Cd6Te3SSe2 [Cm] was studied in DFT (r2SCAN), where its volume equals 31.3 Å³ per atom.

Sn3GeO4 [I4mm] was studied in rev-vdW-DF2, where its volume equals 17.0 Å³ per atom.